{"compound": "lanthanum tantalate", "space_group": "No. 13", "system": "-1% uniaxial strain parallel to [001]", "method": "r2SCAN", "harmonic mean of the directional hole effective masses [m0]": 1.844, "strain energy Es [meV per atom]": 0.811, "longitudinal stress in uniaxial tension (+) or compression (−) [GPa]": -1.857}
{"compound": "Sn3SiO8", "space_group": "Cmmm", "system": "+2% uniaxial strain along [001]", "method": "PBE", "harmonic mean of the directional hole effective masses [m0]": 1.601, "strain energy Es [meV per atom]": 4.359, "longitudinal stress in uniaxial tension (+) or compression (−) [GPa]": 6.194}
{"compound": "ordered Ta0.5Nb0.5VO5", "space_group": "No. 6", "method": "PBEsol+U", "harmonic mean of the directional hole effective masses [m0]": 2.005}
{"compound": "BiAsCr2O6", "space_group": "R3", "method": "rVV10+U", "harmonic mean of the directional hole effective masses [m0]": 1.158, "maximum local spin moment [μB]": 2.970}
{"compound": "In4Ga3ScN8", "space_group": "Pm", "method": "PBE", "harmonic mean of the directional hole effective masses [m0]": 0.280}
{"compound": "ordered Sn0.75Ge0.25O2", "space_group": "No. 71", "system": "(100) plane strained biaxially by +1.5%", "method": "TPSS", "harmonic mean of the directional hole effective masses [m0]": 1.415}
{"compound": "α-lithium aluminate", "system": "(0001) plane strained biaxially by -0.75%", "method": "r2SCAN+D3(BJ)", "remark": "doubtful", "harmonic mean of the directional hole effective masses [m0]": 1.710}
{"compound": "sodium indate", "space_group": "No. 166", "system": "(0001) plane strained biaxially by +0.8%", "method": "PBE", "remark": "doubtful", "harmonic mean of the directional hole effective masses [m0]": 1.706}
{"compound": "indium scandium oxide (In3ScO6)", "space_group": "No. 148", "system": "ordered R-3 structure with 50% unlike-atom pairs", "method": "PBE", "remark": "doubtful", "harmonic mean of the directional hole effective masses [m0]": 2.068}
{"compound": "Cu2BrI", "space_group": "R3m", "method": "PBEsol", "harmonic mean of the directional hole effective masses [m0]": 0.369}
{"compound": "ZnSc2Se4", "space_group": "I-42m", "method": "PBE", "harmonic mean of the directional hole effective masses [m0]": 2.070}
{"compound": "titanium dioxide", "space_group": "No. 152", "system": "+1% uniaxial strain parallel to [11-20]", "method": "r2SCAN", "remark": "doubtful", "harmonic mean of the directional hole effective masses [m0]": 1.704, "measured": "unstrained TiO2 (anatase, I41/amd): hole mass 0.8 m_e (298 K)"}
{"compound": "Sr2InTaO6", "space_group": "P4/mmm", "method": "LDA", "remark": "doubtful", "harmonic mean of the directional hole effective masses [m0]": 0.627}
{"compound": "manganese nickel fluoride (MnNiF4)", "space_group": "No. 65", "method": "RPBE", "remark": "doubtful", "harmonic mean of the directional hole effective masses [m0]": 3.036}
{"compound": "ordered Hf0.25Zr0.75S2", "space_group": "No. 121", "method": "r2SCAN", "harmonic mean of the directional hole effective masses [m0]": 0.527}
{"compound": "Cd3ZnTe4", "space_group": "Cm", "system": "-1.5% biaxial strain in the (001) plane", "method": "PBEsol", "harmonic mean of the directional hole effective masses [m0]": 0.182, "strain energy Es [meV per atom]": 2.973, "average in-plane stress (tensile positive) [GPa]": -0.906}
{"compound": "ordered Cd0.6Hg0.2Zn0.2Se", "space_group": "No. 9", "method": "PBEsol", "remark": "doubtful: the gap is so narrow that the bands may be inverted", "harmonic mean of the directional hole effective masses [m0]": 0.081}
{"compound": "C5Si", "space_group": "No. 156", "system": "+1.5% biaxial strain parallel to (0001), zero out-of-plane strain", "method": "PBEsol", "harmonic mean of the directional hole effective masses [m0]": 0.519, "strain energy Es [meV per atom]": 7.753, "average in-plane stress (tensile positive) [GPa]": 11.39}
{"compound": "ordered Cs0.5Na0.5Cl", "space_group": "No. 166", "method": "PBE", "harmonic mean of the directional hole effective masses [m0]": 1.417, "shear modulus (VRH average) [GPa]": 7.38, "VRH Young's modulus [GPa]": 19.20, "single-crystal elastic constant C11 [GPa]": 21.86, "single-crystal elastic constant C12 [GPa]": 11.81}
{"compound": "GeO8TiZr2", "space_group": "No. 8", "method": "PBEsol", "remark": "doubtful", "harmonic mean of the directional hole effective masses [m0]": 7.498}
{"compound": "27R-silicon carbide", "system": "(0001) plane strained biaxially by +2%", "method": "LAK", "harmonic mean of the directional hole effective masses [m0]": 0.507, "measured": "unstrained SiC (4H, P63mc): hole mass 1 m_e (density-of-states)"}
{"compound": "scandium gallium aluminum nitride (Sc3Ga2AlN6)", "space_group": "No. 8", "method": "PBE", "harmonic mean of the directional hole effective masses [m0]": 0.818}
{"compound": "Mg3Y2Bi4 intermetallic", "space_group": "No. 215", "method": "PBEsol", "harmonic mean of the directional hole effective masses [m0]": 0.313}
{"compound": "vanadium rhenium sulfide (VReS4)", "system": "two-dimensional (2D) nanosheet, biaxial strain ε∥ = +1%", "method": "BLYP", "harmonic mean of the directional hole effective masses [m0]": 2.273}
{"compound": "zinc metasilicate", "space_group": "No. 72", "system": "+1.5% uniaxial strain parallel to [100]", "method": "LDA", "harmonic mean of the directional hole effective masses [m0]": 1.627}
{"compound": "cubic perovskite PbSnO3", "space_group": "Pm-3m", "method": "MS2", "remark": "doubtful", "harmonic mean of the directional hole effective masses [m0]": 1.419}
{"compound": "germanium dioxide", "space_group": "No. 198", "method": "LDA", "remark": "doubtful", "harmonic mean of the directional hole effective masses [m0]": 6.196}
{"compound": "BiGe2S5Sb", "space_group": "No. 156", "method": "rev-vdW-DF2", "remark": "doubtful", "harmonic mean of the directional hole effective masses [m0]": 0.385}
{"compound": "cesium niobate", "space_group": "No. 38", "method": "rSCAN", "harmonic mean of the directional hole effective masses [m0]": 2.678}
{"compound": "silver diphosphide", "space_group": "No. 14", "system": "(001) plane strained biaxially by +1%", "method": "PBEsol", "harmonic mean of the directional hole effective masses [m0]": 0.273, "strain energy Es [meV per atom]": 1.282, "average in-plane stress (tensile positive) [GPa]": 1.132}
{"compound": "HfS2Se2Sn", "space_group": "No. 5", "method": "GLLB-SC", "harmonic mean of the directional hole effective masses [m0]": 0.914}
{"compound": "W4S3Se5", "space_group": "Cm", "system": "+0.75% biaxial strain in the (100) plane", "method": "PBE+D3(BJ)", "harmonic mean of the directional hole effective masses [m0]": 0.712, "strain energy Es [meV per atom]": 1.592, "average in-plane stress (tensile positive) [GPa]": 1.872}